PBEsol+DMFT run on tetragonal RuTa₂Ge₂ [#127] finished: maximum dynamically screened moment of a d shell in the paramagnetic state = 0.064 μ_B, largest instantaneous d-shell moment m_inst = 1.464 μ_B, QP mass enhancement = 1.024
PBEsol+DMFT run on rhombohedral Co₃W [#166] finished: maximum dynamically screened moment of a d shell in the paramagnetic state = 0.245 μ_B, largest instantaneous d-shell moment m_inst = 1.463 μ_B, QP mass enhancement = 1.497
PBEsol+DMFT run on cubic Al₄RhCo₃ [#229] finished: maximum dynamically screened moment of a d shell in the paramagnetic state = 0.169 μ_B, largest instantaneous d-shell moment m_inst = 1.335 μ_B, QP mass enhancement = 1.380
PBEsol+DMFT run on Ti2CrCoPt2Al2 [Pmmm] finished: maximum dynamically screened moment of a d shell in the paramagnetic state = 0.523 μ_B, largest instantaneous d-shell moment m_inst = 1.855 μ_B, QP mass enhancement = 1.559
PBEsol+DMFT run on tetragonal Cu₄Ni₅Ru [#123] finished: maximum dynamically screened moment of a d shell in the paramagnetic state = 0.287 μ_B, largest instantaneous d-shell moment m_inst = 1.568 μ_B, QP mass enhancement = 1.726
PBEsol+DMFT run on hexagonal Pt₃PdCo₄ [#187] finished: maximum dynamically screened moment of a d shell in the paramagnetic state = 1.542 μ_B, largest instantaneous d-shell moment m_inst = 1.876 μ_B, QP mass enhancement = 3.689
PBEsol+DMFT run on monoclinic Rh₂CoSe₄ [#12], sheared by +1.8% between the [001] and [010] axes finished: maximum dynamically screened moment of a d shell in the paramagnetic state = 0.510 μ_B, largest instantaneous d-shell moment m_inst = 1.461 μ_B, QP mass enhancement = 1.431
PBEsol+DMFT run on tetragonal AlSnFe [#107], at the lattice parameters of FeGaAl finished: maximum dynamically screened moment of a d shell in the paramagnetic state = 0.537 μ_B, largest instantaneous d-shell moment m_inst = 1.639 μ_B, QP mass enhancement = 1.998
PBEsol+DMFT run on Tl2MnSiTe4 [I-42m] finished: maximum dynamically screened moment of a d shell in the paramagnetic state = 4.809 μ_B, largest instantaneous d-shell moment m_inst = 4.830 μ_B
PBEsol+DMFT run on orthorhombic CoNb₂Si₃ [#65] finished: maximum dynamically screened moment of a d shell in the paramagnetic state = 0.316 μ_B, largest instantaneous d-shell moment m_inst = 1.699 μ_B, QP mass enhancement = 1.316
PBEsol+DMFT run on tetragonal Pt₄Mo [#87] finished: maximum dynamically screened moment of a d shell in the paramagnetic state = 0.119 μ_B, largest instantaneous d-shell moment m_inst = 1.801 μ_B, QP mass enhancement = 1.039
PBEsol+DMFT run on Fe2Pt2Ni5 [C2/m] finished: maximum dynamically screened moment of a d shell in the paramagnetic state = 2.461 μ_B, largest instantaneous d-shell moment m_inst = 2.726 μ_B
PBEsol+DMFT run on rhombohedral GaRhRuMn [#160], pressure: 3 GPa finished: maximum dynamically screened moment of a d shell in the paramagnetic state = 3.320 μ_B, largest instantaneous d-shell moment m_inst = 3.544 μ_B
PBEsol+DMFT run on trigonal chromium thiochloride [#156] finished: maximum dynamically screened moment of a d shell in the paramagnetic state = 3.110 μ_B, largest instantaneous d-shell moment m_inst = 3.319 μ_B
PBEsol+DMFT run on hexagonal Bi₂NiMn₆ [#189] finished: maximum dynamically screened moment of a d shell in the paramagnetic state = 3.726 μ_B, largest instantaneous d-shell moment m_inst = 3.835 μ_B
PBEsol+DMFT run on tetragonal PtCoFe₉Mn [#139], I4/mmm-ordered, unlike-pair fraction 100% finished: maximum dynamically screened moment of a d shell in the paramagnetic state = 2.861 μ_B, largest instantaneous d-shell moment m_inst = 3.245 μ_B
PBEsol+DMFT run on rhombohedral Co₃FeSc₂ [#166], (0001) in-plane biaxial strain of -1.6% finished: maximum dynamically screened moment of a d shell in the paramagnetic state = 1.075 μ_B, largest instantaneous d-shell moment m_inst = 2.012 μ_B, QP mass enhancement = 1.932
PBEsol+DMFT run on tetragonal NiTa₅ [#123] finished: maximum dynamically screened moment of a d shell in the paramagnetic state = 0.131 μ_B, largest instantaneous d-shell moment m_inst = 1.079 μ_B, QP mass enhancement = 1.078
PBEsol+DMFT run on cubic Ni₂Ta [#227] finished: maximum dynamically screened moment of a d shell in the paramagnetic state = 0.084 μ_B, largest instantaneous d-shell moment m_inst = 1.060 μ_B, QP mass enhancement = 1.202
PBEsol+DMFT run on SiCoGe [Pnma] finished: maximum dynamically screened moment of a d shell in the paramagnetic state = 0.139 μ_B, largest instantaneous d-shell moment m_inst = 1.338 μ_B, QP mass enhancement = 1.264
PBEsol+DMFT run on anti-CdI2-type dititanium monoxide, ε_[0001] = -0.5%, uniaxial finished: maximum dynamically screened moment of a d shell in the paramagnetic state = 0.065 μ_B, largest instantaneous d-shell moment m_inst = 1.574 μ_B, QP mass enhancement = 1.220
PBEsol+DMFT run on orthorhombic PtTiNi [#74], pressure: 4.5 GPa finished: maximum dynamically screened moment of a d shell in the paramagnetic state = 0.082 μ_B, largest instantaneous d-shell moment m_inst = 1.590 μ_B, QP mass enhancement = 1.181
PBEsol+DMFT run on CaIrO3-type diiron trioxide finished: maximum dynamically screened moment of a d shell in the paramagnetic state = 4.744 μ_B, largest instantaneous d-shell moment m_inst = 4.767 μ_B
PBEsol+DMFT run on monoclinic In₂Mn₇O₆ [#12] finished: maximum dynamically screened moment of a d shell in the paramagnetic state = 4.739 μ_B, largest instantaneous d-shell moment m_inst = 4.766 μ_B